* the reaction H2O2* → 2 OH* on Ir(111) precovered with 1.9 hfac per nm², 1.61 nm² cell, hfac: hexafluoroacetylacetonate: rev-vdW-DF2 (remark: the saddle has no imaginary mode on a rigid slab; the saddle is mainly another motion than the bond's breaking) O-O distance in the transition state (breaking bond) 1.50 Å, net Bader charge on the adsorbate in the transition state 0.14 e, zero-point correction to the forward barrier -0.01 eV